Within PBEsol, a Ti_{Ga} center (site 2 of 3) in InGa5Sb6 (indium gallium antimonide) in P2 (1 out of 10) is found to have a substitution energy of 1.1 eV.

Within vdW-DF, Sr substituting for La in La3HfBi5 in P63/mcm (1 in 12) (remark: doubtful: it includes the strain energy of another functional's geometry) is found to have a substitution energy of 0.1 eV.

Pb substituting for Sb in SbAsTe3 in C2/m (1 in 6) was studied in r²SCAN+rVV10, where its substitution energy equals -0.2 eV.

A P_{As} center (next to 6 Cr and 3 Ti) in TiCrAs (titanium chromium arsenide) in P-62m (1 out of 9) was studied in HSE06 (remark: doubtful: it includes the strain energy of another functional's geometry), where its substitution energy equals -1.5 eV.

Within LDA, a Cd_{Zn} center in Mg-Au-Zn compound Mg3AuZn2 in P4/mmm (1 out of 8) (remark: doubtful: it includes the strain energy of another functional's geometry) is found to have a substitution energy of -0.1 eV.

Zn-site vanadium (4-fold site) in Zn2Mo3O8 (zinc molybdenum oxide) in P63mc (1 out of 4) was studied in MS0 (remark: doubtful: it includes the strain energy of another functional's geometry), where its substitution energy equals -1.7 eV.

An In_{Cd} center in Ag2CdSnSe4 (silver cadmium tin selenide) in Pm (1 out of 4) was studied in LDA (remark: doubtful: it includes the strain energy of another functional's geometry), where its substitution energy equals -0.5 eV.

An Ag_{W} center in monoclinic tungsten diphosphide (1 out of 12) was studied in HSE06, where its substitution energy equals 3.8 eV.

Within LDA, a F_{O} center (site 1 of 3) in magnesium monoxide (MgO) in Ibam (1 out of 24) (remark: doubtful: it includes the strain energy of another functional's geometry) is found to have a substitution energy of 1.3 eV.

P substituting for C in rhombohedral graphite (C) in R-3m (1 in 64) was studied in r²SCAN+rVV10, where its substitution energy equals 3.6 eV.

Ga substituting for Zn (site 1 of 2) in Ag6Zn6Sn in C2/m (1 in 12) was studied in r²SCAN+SOC (remark: doubtful: it includes the strain energy of another functional's geometry), where its substitution energy equals 0.0 eV.

Within HSE06, a C_{N} center in Ga2In2NSb3 in C2 (1 out of 4) (remark: doubtful: it includes the strain energy of another functional's geometry) is found to have a substitution energy of 1.7 eV.

A P_{N} center (site 4 of 4) in In5GaN6 (indium gallium nitride) in R3 (1 out of 12) was studied in MACE-MPA-0+D3(BJ) (machine-learned potential), where its substitution energy equals 0.6 eV.

Within BEEF-vdW, a Zn_{In} center (4-fold site) in In3O4 (indium oxide) in I41/amd (1 out of 12) (remark: doubtful: it includes the strain energy of another functional's geometry) is found to have a substitution energy of -0.7 eV.

Al substituting for Co in C15 TiCo2 in Fd-3m (1 in 16) was studied in r²SCAN+rVV10, where its substitution energy equals -0.8 eV.

A Mg_{Ti} center in baddeleyite-type titanium(IV) oxide (1 out of 8) was studied in MACE-MPA-0+D3(BJ) (machine-learned potential), where its substitution energy equals 4.5 eV.

Within PBEsol, a Cu_{Ir} center (site 2 of 4) in monoclinic barium iridium trioxide in C2/m (1 out of 6) (remark: doubtful) is found to have a substitution energy of 0.3 eV.

Nb substituting for V in VSiSb in P4/nmm (1 in 8) was studied in TPSS (remark: doubtful: it includes the strain energy of another functional's geometry), where its substitution energy equals -0.2 eV.

Within PET-MAD-S 1.6 (machine-learned potential), Cl substituting for Se (site 2 of 8) in V9Se8 in P1 (1 in 16) is found to have a substitution energy of 1.1 eV.

Within SevenNet-l3i5 (machine-learned potential), an Ir_{Y} center in AlB2-type yttrium diboride in P6/mmm (1 out of 8) is found to have a substitution energy of 1.4 eV.

Within PET-OMAD-S (machine-learned potential), a Se_{Te} center in Sc4CuTe (scandium copper telluride) in P21/m (1 out of 4) is found to have a substitution energy of -0.6 eV.

Within PET-OMat-S (machine-learned potential), a Sn_{Sb} center (site 1 of 2) in Sc8BiSb5 (scandium bismuth antimonide) in I-4 (1 out of 10) is found to have a substitution energy of 0.6 eV.

Na substituting for Sr in BaSrSnO4 in Cmcm (1 in 6) was studied in HSE06 (remark: doubtful: it includes the strain energy of another functional's geometry), where its substitution energy equals 5.2 eV.

Within SevenNet-l3i5 (machine-learned potential), a Se_{O} center in Ba2ZrSnO6 (barium zirconium tin oxide) in Fm-3m (1 out of 24) is found to have a substitution energy of 5.1 eV.